DFT results

Compound & System & Theory & ²⁷Al quadrupolar coupling constant [MHz] & η$_Q$ & Voronoi atomic spin population ρ [electrons] & N$_s$↑ − N$_s$↓ in the atom's PAW sphere [electrons] & N$_p$↑ − N$_p$↓ in the atom's PAW sphere [electrons] & Atomic d spin population ρ$_d$ (PAW sphere) [electrons] \\
\hline
w-aluminum nitride & $\mathrm{Hf_{Al}}$–$\mathrm{Mg_{Al}}$ center, charge +1, spin 1/2, about Cs symmetry, nucleus: Al with 4 N at 1.87 to 1.91 Å, 1.91 Å from the atom with the most spin, mean of 2 alike & HSE06 & 5.96 & 0.38 & -0.004 & -0.003 & -0.005 & 0.004 \\